PbZrBa2O6 (P4/mmm, tetragonal), +2% uniaxial deformation along [110] / PBEsol / mean transverse strain -0.508 %
layered hexagonal aluminum nitride, +1.2% uniaxial deformation along [0001] / PBE / mean transverse strain -0.292 %
MoW3O12 (I4mm, tetragonal), -1% uniaxial deformation along [110] / LDA / mean transverse strain 0.356 %
Ta2CN (P-6m2, hexagonal), +1.2% uniaxial deformation along [0001] / PBE / mean transverse strain -0.190 %
Mo2GaC MAX phase (P63/mmc), -0.8% uniaxial strain along [1-100] / PBEsol / mean transverse strain 0.225 %
SnSi5C3Ge3 (P3m1, trigonal), +0.5% uniaxial deformation along [0001] / PBE / mean transverse strain -0.081 %
ZrGe2N4 (R3m, rhombohedral), +3% uniaxial deformation along [0001] / PBEsol / mean transverse strain -0.682 %
LiNaS2 (P63/mmc, hexagonal), -1.6% uniaxial deformation along [1-100] / PBEsol / mean transverse strain 0.471 %
ZrSi3O8 (P3, trigonal), +1.6% uniaxial deformation along [0001] / r2SCAN / mean transverse strain -0.384 %
NbCuO3 (R-3c, rhombohedral), -2.4% uniaxial deformation along [1-100] / LDA / mean transverse strain 1.044 %
double perovskite strontium magnesium tungstate (I4/m, tetragonal), -1% uniaxial deformation along [001] / LDA / mean transverse strain 0.305 %
Cd2SSe (P3m1, trigonal), +1.5% uniaxial deformation along [0001] / PBE / mean transverse strain -0.450 %